DFT results

r²SCAN gives Ca₂Pd₂Cd (space group C2/c) a resistivity at 300 K of a square wire 8 nm wide in r2SCAN, with any correction for spin-orbit coupling of 35.9 μΩ cm, a Drude lifetime of the electrons at 300 K in r2SCAN, with any correction for spin-orbit coupling of 17.6 fs, a phonon-limited resistivity at 77 K by Ziman's formula in r2SCAN, with any correction for spin-orbit coupling of 3.13 μΩ cm, a plasma energy in r2SCAN, with any correction for spin-orbit coupling of 4.16 eV, a rise of the phonon-limited resistivity with temperature at 300 K in r2SCAN, with any correction for spin-orbit coupling of 0.349 % per K and a ratio of the highest to the lowest resistivity by direction in r2SCAN, with any correction for spin-orbit coupling of 1.61.